DFT results

r2SCAN+rVV10 run on PtPoO₄ (#13) finished: volume = 12.6 Å³/atom
r2SCAN+D4 run on Bi₂As₂TeS₅ (#2) finished: mass per unit volume = 5.43 g/cm³